DFT results

At the r²SCAN level, ordered Sr2AsCl0.5Br0.5 (space group #10) (-1% biaxial strain in the (100) plane) shows a static dielectric constant ε0 of 12.3.
At the r²SCAN+D3(BJ) level, Ba2Cd2O2SeTe (space group #156) shows a static dielectric constant ε0 of 11.0.